DFT results

Formula; Case; Theory; Remark; Result
HO2/α-cristobalite SiO2(101), single-silanol density 4.9 nm⁻²; associative (non-dissociative) adsorption at 0.61 nm⁻²; r²SCAN+rVV10; -; "total Bader charge summed over the adsorbate atoms, net of nuclear charge -0.02 e; adsorption-induced vacuum level shift 0.04 eV; unsigned net spin moment of the adsorbate by Hirshfeld population analysis 0.98 μ_B"
the gas-phase dissociative ionization e⁻ + SeCl(NCO) → Se(NCO)⁺ + Cl + 2 e⁻; -; PBE0-D3(BJ)//ωB97X-D3(BJ); not checked against measurements; 0 K thermochemical threshold energy 11.50 eV
amorphous ternary oxide containing indium and gallium in a mole ratio of 3 to 1; "In atom (with a share of the trapped electrons; neighbours O at 2.04, 2.10 and 2.13 Å; nearest metal Ga at 2.50 Å; 3.95 Å from the defect) at interstitial H (charge -1; as a hydroxyl; nearest metals Ga at 2.5 Å, Ga at 2.5 Å, In at 2.5 Å, In at 2.6 Å and In at 2.7 Å)"; HSE06 on r²SCAN geometries; "such values missed their lab check, which had only other elements; a learned potential made the glass; metals trap two of the electrons, and in HSE06 such forms are almost never as stable as charge +1"; "¹¹⁵In C_Q 376 MHz; electric field gradient asymmetry parameter 0.75"
HI adsorbate on TiN(111) capped with a saturated NH layer in place of the next N layer; associative (non-dissociative) adsorption at 1.08 nm⁻²; r²SCAN+rVV10; "an idealized termination; at best metastable, as a reacted form is lower in r2SCAN+rVV10"; "total Bader charge summed over the adsorbate atoms, net of nuclear charge -0.05 e; adsorbate-induced work function change 0.58 eV"